First-principles data

L12 YPd3 (Pm-3m) by DFT (r2SCAN) → lattice constant a 4.095 Å [expt.: a = 4.076 Å (ordered Cu3Au type)]